Computed values

* bare silicon (001) surface with a 2×1 reconstruction, band of the symmetric Si-Cl stretch of Cl bonded to Si (one mode per cell) at the reacting site after the step SiH2Cl2(g) → SiHCl2* + H* (at the two atoms of one dimer (bare Ge and bare Ge)), 2.4 nm² cell: DFT (PBEsol) (remark: not checked against measurements; the product may have lower forms) infrared intensity per cell for polarization perpendicular to the surface 40 km/mol